First-principles data

crystal	case	functional	remark	Zn 2p3/2 core ionization energy (relative to the vacuum level of the surface with no adsorbate, calibrated using one experimental peak) [eV]
pristine wurtzite ZnO(10-10)	surface Zn atom (bonded to 3 O, and to F of the adsorbate; 1.0 Å below the adsorbate-free surface's top heavy atom; Zn-O 1.92 to 1.97 Å, Zn-adsorbate F 1.97 Å) beside the adsorbed product of the step WF5* → WF4* + F* (earlier: WF6 dissociates at its bond to F), coverage 0.75 per nm²	PBEsol ΔSCF on r2SCAN+rVV10 geometries	its lab check passed, but had no case like this; its calibration, in a metal, may not carry over; the product may have lower forms	1026.78
Si0.5Ge0.5(100)-(2×1), with one Cl on each dimer atom	Zn atom (in C2H5Zn; bonded to C, and to 2 Cl of the surface) of reacted ZnEt2 (split into C2H5ClZn (with Cl from the slab, on Cl) and C2H5 (on Ge)), coverage 0.82 per nm²	r2SCAN ΔSCF on r2SCAN+rVV10 geometries	its lab check passed, but had no case like this; one random arrangement of the alloy; its calibration, in a metal, may not carry over; other products may be lower	1027.99